Calculated properties

formula  symmetry  system  theory  remark  E_surf [J/m²]
Pd2Cu2H3 (palladium copper hydride)  Cmmm  (110) surface  PBEsol  -  0.57
Pb3Bi2Te6 (lead bismuth telluride)  P3112  (10-11) surface  r2SCAN+rVV10  -  0.36
Rb3MoN3 (rubidium molybdenum nitride)  C2/m  (11-1) surface  r²SCAN  -  0.29
ThTc3C  Pm-3m  (310) surface  r2SCAN+rVV10  -  2.49
SnSeS(0001)  R3m  -  r2SCAN+rVV10  -  0.14
Ba-Ca-Mg-Bi compound BaCaMg4Bi4  P-3m1  (01-12) surface  r²SCAN  -  0.38
NbO2 (niobium oxide)  P21/c  (100) surface  r2SCAN+rVV10  -  1.36
Ge5P12S5  Pm  (001) surface  r2SCAN+rVV10  -  0.19
Sr6La2Al4O15 (strontium lanthanum aluminum oxide)  Cmc21  (110) surface  r²SCAN  -  1.10
ordered ZnSe0.25S0.75(100)  P-43m  -  r²SCAN  -  0.72
Ta3W2MoN4 (tantalum tungsten molybdenum nitride)  Amm2  (001) surface  r²SCAN  -  1.37
CsMoOBr2F3(112)  C2/m  -  r2SCAN+rVV10  perhaps lowered by a distortion  0.16
ScTi4C4O(001)  I4/m  -  r²SCAN  -  1.71
half-Heusler HfIrSb(110)  -  -  r²SCAN  -  1.80
Ta9WGa6C2 (tantalum tungsten gallium carbide)  P312  (10-11) surface  r²SCAN  -  2.57
GaAlN2  I-42d  (102) surface  r2SCAN+rVV10  -  2.50